{"compound": "chalcopyrite InLiTe2", "system": "+2.4% biaxial (110) strain at constant perpendicular cell length", "method": "r²SCAN+D3(BJ)", "elastic strain energy [meV per atom]": 7.391, "half-trace of the in-plane stress tensor (compression negative) [GPa]": 1.443}
{"compound": "tetragonal SSeSn", "space_group": "I41md, No. 109", "system": "under uniaxial strain of +0.5% in the [110] direction", "method": "r2SCAN", "elastic strain energy [meV per atom]": 0.094, "uniaxial stress σ (positive in tension) [GPa]": 0.239}
{"compound": "zinc-blende InSb", "space_group": "F-43m, No. 216", "system": "(001) biaxial strain, ε = +3%", "method": "r2SCAN", "elastic strain energy [meV per atom]": 11.02, "half-trace of the in-plane stress tensor (compression negative) [GPa]": 1.647}
{"compound": "tetragonal GaTi3Zn2", "space_group": "P4/mmm, No. 123", "system": "(001) biaxial strain, ε = +1.5%", "method": "PET-OMat-S (machine-learned potential)", "elastic strain energy [meV per atom]": 1.628, "half-trace of the in-plane stress tensor (compression negative) [GPa]": 0.983}
{"compound": "orthorhombic O4SbSc", "space_group": "Cmmm, No. 65", "system": "(010) biaxial strain, ε = -2%", "method": "WC", "elastic strain energy [meV per atom]": 18.05, "half-trace of the in-plane stress tensor (compression negative) [GPa]": -12.50}
{"compound": "chalcopyrite As2MgSi", "system": "(110) biaxial strain, ε = -3%", "method": "PBEsol", "elastic strain energy [meV per atom]": 11.76, "half-trace of the in-plane stress tensor (compression negative) [GPa]": -2.545}
{"compound": "tetragonal Ga2GeTe", "space_group": "I-42d, No. 122", "system": "(001) biaxial strain, ε = +2%", "method": "r2SCAN", "elastic strain energy [meV per atom]": 5.721, "half-trace of the in-plane stress tensor (compression negative) [GPa]": 1.681}
{"compound": "zinc-blende BeSe", "space_group": "F-43m", "system": "+3% biaxial strain in the (001) plane", "method": "GFN1-xTB (tight binding)", "elastic strain energy [meV per atom]": 15.12, "half-trace of the in-plane stress tensor (compression negative) [GPa]": 4.553}
{"compound": "GaSnSb", "space_group": "P-3m1", "system": "-3% uniaxial strain along [1-100]", "method": "HSE06", "elastic strain energy [meV per atom]": 6.511, "uniaxial stress σ (positive in tension) [GPa]": -2.220}
{"compound": "orthorhombic CdHg2S3TeZn", "space_group": "Amm2, No. 38", "system": "[010], [001] shear strain component = +2.25%", "method": "GAM", "elastic strain energy [meV per atom]": 1.154, "shear stress [GPa]": 0.567}
{"compound": "ε-InSe", "space_group": "P-6m2, No. 187", "system": "under uniaxial strain of +0.5% in the [11-20] direction", "method": "LDA", "elastic strain energy [meV per atom]": 0.120, "uniaxial stress σ (positive in tension) [GPa]": 0.289}
{"compound": "dolomite-type C2MgO6Sr", "system": "(0001) biaxial strain, ε = -1%", "method": "r²SCAN+D3(BJ)", "elastic strain energy [meV per atom]": 1.418, "half-trace of the in-plane stress tensor (compression negative) [GPa]": -2.006}